Simulation summary

formula; symmetry; method; result
V7K3O16; No. 8; r²SCAN+U; "density 2.49 g cm⁻³; formation energy with respect to competing phases 66 meV per atom"
LaPd2Cu; Cmcm; DFT (PBE); net spin moment 0.0 μ_B/atom
Tl2LiO2F3; No. 166; HSE06 hybrid DFT; calculated min. direct gap 1.80 eV
CrCs4P2Te; No. 10; r²SCAN+rVV10; atomic volume 43 A^3/atom